DFT results

At the DFT (r2SCAN) level, an O atom (bonded to 3 Ga; 2.97 Å from the defect) at an O vacancy (charge +2; the missing O was bonded to 3 Ga; nearest metals Ga at 2.3 Å, Ga at 2.3 Å, Ga at 2.5 Å, Ga at 3.1 Å and Ga at 3.1 Å) in amorphous form of Ga2O3 (remark: not checked against measurements; a learned potential made the glass; without the cell's charged background, about 0.2 eV higher per unit of positive charge; with the core hole its sign may differ) shows an initial-state ΔBE(O 1s) vs. the O mean in the defect-free film of 0.42 eV and a defect-induced initial-state shift in the O 1s binding energy of the same atom of 0.72 eV. According to r2SCAN+rVV10, a wurtzite Ga0.67Sc0.33N(0001) film sandwiched between two Ag(111) electrodes under short-circuit boundary conditions (8 cation layers, chemically ordered alloy with zigzag chains of the minority cation, face-centered cubic Ag strained to fit the film, sharp single-domain model, interface from which the polarization points away) (remark: not checked against measurements) has a surface density of contacts between the film's Sc and the electrode's Ag of 10.6 per nm², a smallest interatomic separation between film-side Sc and electrode-side Ag of 2.96 Å and an average length of interfacial contacts between Sc atoms of the film and Ag atoms of the electrode of 3.23 Å. According to HSE06 on r2SCAN+rVV10 geometries, AbC/BcA-stacked ZrSSe over ZrSe2 (S, Zr and Se planes from the bottom up) (registry given bottom first, anions in caps, strained to a shared lattice constant a) (remark: not checked against measurements) has a zone-center VBM energy with the top-side vacuum level set to zero of -6.212 eV, a fraction of the VBM state localized on layer 1 from the bottom of 99 %, a fraction of the VBM state localized on layer 2 from the bottom of 1 %, a CB edge position (M point) vs. top vacuum level of -5.211 eV, a proportion of the conduction-band-edge state localised in layer 1 from the bottom of 72 % and a proportion of the conduction-band-edge state localised in layer 2 from the bottom of 28 %. At the DD-r2SCAN level, a Sb-on-La substitution in A-type La2O3 (total magnetic moment 1 μB for q = +1 and 0 μB for q = 0) (remark: one charge is never the lowest (negative U); the host also self-traps holes; such barriers missed their lab check, and real ones can be far lower) shows a Marcus barrier for hole capture in charge state 0 of 0.25 eV. According to HSE06 ΔSCF, a C atom (bonded to 1 C at 1.64 Å and 3 Si at 1.90 to 1.92 Å; 3.2 Å from the defect's centre; 1.3 Å into the 4H-SiC from the interface at the Si face (0001) of 4H-SiC) at a regular C-C bond with added 2 H (charge +2; 0.1 Å into the 4H-SiC from the interface at the Si face (0001) of 4H-SiC) in a stack of polar-face SiO2/4H-SiC interface model 4 (remark: atoms' shifts narrowly missed their lab check; one small model of the interface; a bond of the stack has broken; the named bond stays whole, and another breaks) has a change in the same atom's C 1s binding energy on introducing the defect of 0.81 eV. At the DD-PBE0 on HSE06 geometries level, an Al-on-Zr substitution neighboring a N-on-O substitution in ordered Hf0.5Zr0.5O2 (#7) (polar orthorhombic phase, Hf and Zr in alternate (001) planes, charge +1, spin 1/2, on the O site with 1 Hf and 2 Zr at a mean 2.11 Å, about C1 symmetry, nucleus: O with 1 Al at 1.92 Å and 2 Hf at 2.06 to 2.13 Å, 2.68 Å from the atom with the most spin) shows a ¹⁷O isotropic hyperfine coupling constant of -4.95 MHz, an electron–nuclear dipolar coupling constant T for ¹⁷O (A∥ = A_iso + 2T) of -3.17 MHz, an electric quadrupole interaction constant eQV_zz/h of O-17 of 1.87 MHz and a local spin population from Voronoi analysis of 0.018 electrons. At the RPBE on rescaled r2SCAN geometries level, the bound B–vacancy pair, with the vacancy on the Mo site, in Mo3Si (#223) (B with 2 Si and 6 Mo neighbors, incl. vacancy formation, μ_B from B2H6 with H2 released, μ_Mo from pure Mo) (remark: not checked against measurements) shows a solution energy without ZPE correction of 2.29 eV and a solution energy E_sol with r²SCAN ZPE of 1.93 eV. At the r2SCAN ΔSCF on r2SCAN+rVV10 geometries level, a C atom (in a molecule with no bond to the surface; bonded to 2 H, N and C; one of 2 alike) of intact adsorbed SiH3(NEt2) on α-cristobalite SiO2(101) with 4.9 single silanols per nm² (coverage 0.61 per nm²) (remark: its lab check passed, but had no case like this) shows a BE(C 1s) relative to E_vac of the surface prior to adsorption (single-line experimental calibration) of 291.15 eV. At the ωB97M-V/SMD//B3LYP-D4 level, the reaction intermediate for In–P bond cleavage by OH⁻ in the InP cluster model In(OH)2(H2O)-PH2 in aqueous solution (3 further explicit waters, etchant at 1 mol/L, hydrolysis; at this point: with the bond broken and no new group other than water on the metal) shows a WBI(In–P_leaving) of 0.05. According to r2SCAN on HSE06 geometries, a Sn-on-In substitution neighboring a Zn-on-In substitution in bixbyite In2O3 (charge +1, spin 1/2, on the In site with 6 O at a mean 2.19 Å and the In site with 6 O at a mean 2.19 Å, about C1 symmetry, nucleus: In with 6 O at 2.15 to 2.27 Å, 2.27 Å from the atom with the most spin) (remark: a lower, rearranged state exists) has an indium-115 quadrupole coupling constant eQV_zz/h of 156 MHz and a local spin population from Voronoi analysis of -0.005 electrons. At the r2SCAN on HSE06 geometries level, a Si antisite on the Hf site neighboring a Si antisite on the Hf site in HfO4Si (#141) (charge +2, spin 1, about C1 symmetry, nucleus: Hf with 8 O at 2.08 to 2.33 Å, 4.01 Å from the atom with the most spin) shows a local spin population from Voronoi analysis of -0.011 electrons. At the DFT (r2SCAN) level, an In atom (bonded to 5 O; 3.48 Å from the defect) at interstitial H (charge -1; as H on metal; nearest metals Ga at 1.6 Å, Ga at 1.8 Å, Ga at 2.9 Å, Ga at 3.1 Å and In at 3.2 Å) in In-Ga-O in the amorphous phase (In:Ga at. ratio 1:2) (remark: not checked against measurements; a learned potential made the glass; usually not the lowest form at this charge; includes a lasting rearrangement of the glass; without the cell's charged background, about 0.2 eV higher per unit of positive charge; with the core hole its sign may differ) shows an initial-state ΔBE(In 1s) vs. the In mean in the defect-free film of -0.37 eV and a defect-induced initial-state shift in the In 1s binding energy of the same atom of -0.05 eV.